First-principles data

[HSE] Co-Pd-Pt-Ni compound CoPd2Pt2Ni4 (#44) (remark: doubtful: it includes the strain energy of another functional's geometry): energy relative to the composition-weighted average of CoPt4Ni4 and CoPd4Ni4 in their I4/mmm forms = -5.464 meV per atom